(110)-oriented tetragonal AgCo surface (P4/nmm, No. 129), thickness t = 5.8 Å by GGA-PBE => density of states within about 0.2 eV of the Fermi energy 0.660 states/eV per atom, spin polarisation near the Fermi level -52.26 %, largest atomic spin magnetic moment 1.865 μ_B